Calculated properties

Within rev-vdW-DF2, GeSb2S2Te2 (R3m, #160) is found to have a hole effective mass (harmonic mean over directions) of 0.259 m₀.

Within DFT-PBEsol, the TiTaSiGe(010) surface (Cm, #8) (3.6 Å thin film) is found to have a vacuum work function of 3.88 eV.